antipolar orthorhombic Pbca Hf0.5Zr0.5O2 with cation fractions of 6.25% aluminum and 6.25% tantalum, Hf14Zr14Al2Ta2O64 SQS supercell, one configuration, matched to the polar phase's (001) plane at 0% biaxial strain, own lowest-energy orientation by DFT (LDA) (remark: not checked against measurements) -> calculated band gap (counting any defect levels) 3.6 eV
baddeleyite-type (P21/c) HfO2 with Sr substituting 3.12% of the cations, dopant-compensating vacancies on 1.56% of the O sites and additional uncompensated vacancies on 3.12% of the O sites, fully relaxed, single Hf31SrO61 SQS by hybrid DFT (HSE06) (remark: not checked against measurements) -> calculated band gap (counting any defect levels) 1.8 eV
tetragonal (P42/nmc) ZrO2 with La on 12.5% of the cation sites and W on 6.25% of the cation sites, stress-free, one quasi-random Zr26La4W2O64 cell by r2SCAN+rVV10 (remark: not checked against measurements; the tetragonal cell is distorted, and is tetragonal only on average) -> calculated band gap (counting any defect levels) 3.4 eV
antipolar o-Hf0.5Zr0.5O2 (Pbca), Hf16Zr16O64 SQS supercell, one configuration, matched to the polar phase's (101) plane at +2% biaxial strain, own lowest-energy orientation by HSE06 on r2SCAN+rVV10 geometries (remark: not checked against measurements) -> calculated band gap 5.5 eV
tetragonal (P42/nmc) HfO2 with Al on 6.25% of the cation sites and W on 3.12% of the cation sites, stress-free, one quasi-random Hf29Al2WO64 cell by DFT (LDA) (remark: not checked against measurements; the tetragonal cell is distorted, and is tetragonal only on average) -> calculated band gap (counting any defect levels) 2.8 eV
antipolar orthorhombic Pbca Hf0.25Zr0.75O2 with a magnesium cation fraction of 3.12% and a compensating oxygen-vacancy concentration of 1.56% of O sites, fully relaxed, single Zr24Hf7MgO63 SQS by HSE06 on r2SCAN+rVV10 geometries (remark: not checked against measurements) -> calculated band gap (counting any defect levels) 5.2 eV
AP-stacked CdI2-type ZnCl2-on-HfS2 bilayer in the AbC BaC registry, stacking listed bottom to top, anions in uppercase, layers strained to a common in-plane lattice constant by HSE06 on r2SCAN+rVV10 geometries (remark: not checked against measurements) -> calculated band gap 1.9 eV
GaN in the flat-layer P6_3/mmc-type hexagonal structure (planarity imposed), with Be on 12.5% and Si on 12.5% of cation sites, fully relaxed, single Ga36Be6Si6N48 SQS by DFT (LDA) (remark: the same calculation in HSE06 missed its lab check) -> calculated band gap (counting any defect levels) 1.7 eV
a bilayer of WSSe (Se-W-S from the bottom) on WSSe (S-W-Se from the bottom) in AbA BcB stacking, under a vertical pressure of 2 GPa, sites lettered from the bottom, anions in capitals by HSE06 on r2SCAN+rVV10 geometries (remark: not checked against measurements) -> calculated band gap 1.9 eV
PtSSe on PtSe2 with the S plane at the interface (S-Pt-Se upward), AbC AbC stacking, stacking listed bottom to top, anions in uppercase, layers strained to a common in-plane lattice constant by HSE06 on r2SCAN+rVV10 geometries (remark: not checked against measurements) -> calculated band gap 1.0 eV
Ca-doped wurtzite ZnO with Ca on 25% of cation sites, film orientation (0001), -3% biaxial strain, Zn36Ca12O48 simulation cell, one quasi-random structure by HSE06 on r2SCAN+rVV10 geometries (remark: this method missed its lab check) -> calculated band gap (counting any defect levels) 3.2 eV
non-polar Pbcn phase of HfO2 with 6.25% of the cations replaced by Y and 1.56% of the O sites vacant for charge compensation, Hf30Y2O63 SQS supercell, one configuration, matched to the polar phase's (001) plane at -2% biaxial strain, own lowest-energy orientation by DFT-PBEsol (remark: not checked against measurements) -> calculated band gap (counting any defect levels) 3.5 eV
Lu-doped layered hexagonal GaN (33.3% of cation sites, layers held flat), +3% biaxial strain relative to the wurtzite phase's (0001) plane, one Ga32Lu16N48 SQS cell by HSE06 on r2SCAN+rVV10 geometries (remark: this method missed its lab check) -> calculated band gap (counting any defect levels) 2.4 eV
Sn-substituted Pca2₁ ZrO2, 6.25% of cation sites, (111) film with εxx = εyy = -2% in the film plane, one Zr30Sn2O64 SQS supercell, homogeneous reversal, former spacer layers carrying the polarization afterwards and former polar layers acting as spacers by HSE06 on r2SCAN+rVV10 geometries -> calculated band gap (at the transition state) 5.4 eV
HfO2 in the orthorhombic Pbcn structure with 6.25% Y and 6.25% V substitution on the cation sublattice, fully relaxed, single Hf28Y2V2O64 SQS by HSE06 on r2SCAN+rVV10 geometries (remark: not checked against measurements) -> calculated band gap (counting any defect levels) 3.7 eV
AlN in the flat-layer P6_3/mmc-type hexagonal structure (planarity imposed), with In on 4.17% and Lu on 4.17% of cation sites, fully relaxed, single Al44In2Lu2N48 SQS by DFT (r2SCAN) (remark: the same calculation in HSE06 missed its lab check) -> calculated band gap (counting any defect levels) 3.4 eV
antipolar orthorhombic Pbca Hf0.5Zr0.5O2 with cation fractions of 6.25% yttrium and 3.12% tungsten, fully relaxed, single Zr15Hf14Y2WO64 SQS by DFT (LDA) (remark: not checked against measurements) -> calculated band gap (counting any defect levels) 2.6 eV
wurtzite-structure ZnS, stress-free, uniform polarization reversal through the layered hexagonal structure by HSE06 on r2SCAN+rVV10 geometries -> calculated band gap (at the transition state) 2.5 eV
antipolar orthorhombic (Pbca) Hf0.5Zr0.5O2 with Be on 3.12% of the cation sites and compensating vacancies on 1.56% of the O sites, clamped to the polar phase's (001) plane at -2% biaxial strain, in its own lowest orientation, one quasi-random Zr16Hf15BeO63 cell by DFT-PBEsol (remark: not checked against measurements) -> calculated band gap (counting any defect levels) 3.9 eV
perovskite NaTaO3, stress-free, space group Pnma by HSE06 on r2SCAN+rVV10 geometries (remark: not checked against measurements) -> calculated band gap 4.3 eV
KNbO3 with the perovskite structure, biaxially strained (111) film, ε = -2%, space group R3m by DD-PBE0 on r2SCAN+rVV10 geometries (remark: not checked against measurements) -> calculated band gap 3.6 eV
Pr-substituted polar orthorhombic HfO2 with Pr on 6.25% of cation sites and 1.56% of the O sites vacant to compensate it, σ = 0, one Hf30Pr2O63 SQS supercell, coherent polarization reversal with polar/spacer layer exchange by HSE06 on r2SCAN+rVV10 geometries (remark: another path to the same state is lower; 4f levels left out) -> calculated band gap (at the transition state) 5.1 eV
Sc- and W-codoped o-ZrO2 (Pca2₁), Sc at 6.25% and W at 3.12% of the cation sublattice, fully relaxed, single Zr29Sc2WO64 SQS by HSE06 on r2SCAN+rVV10 geometries (remark: not checked against measurements) -> calculated band gap (counting any defect levels) 4.0 eV
SnSSe(Se-Sn-S)/SnSe2 in AbC BcA stacking, SnSSe on top and its atoms listed from the bottom, stacking listed bottom to top, anions in uppercase, layers strained to a common in-plane lattice constant by optB86b-vdW (remark: not checked against measurements) -> calculated band gap 0.4 eV